* gaseous MgCp(NCO), name: (cyclopentadienyl)(isocyanato)magnesium: binary-encounter-Bethe (BEB) theory on G0W0 levels//ωB97X-D3(BJ) (remark: this method missed its lab check) peak electron-impact total ionization cross section (TICS) 18.5 Å²
* gaseous Ga(CH2SiMe3)Cl2, name: dichloro(trimethylsilylmethyl)gallium: binary-encounter-Bethe (BEB) theory on G0W0 levels//ωB97X-D3(BJ) (remark: this method missed its lab check) peak electron-impact total ionization cross section (TICS) 25.1 Å²
* gaseous TeBr3, name: tellurium tribromide: binary-encounter-Bethe (BEB) theory on G0W0 levels//ωB97X-D3(BJ) (remark: this method missed its lab check) peak electron-impact total ionization cross section (TICS) 18.5 Å²
* gaseous Si(O)HMe, name: hydrido(methyl)oxosilicon: binary-encounter-Bethe (BEB) theory on Hartree-Fock orbitals with an ωB97M-V threshold (remark: this method missed its lab check) peak electron-impact total ionization cross section (TICS) 7.56 Å²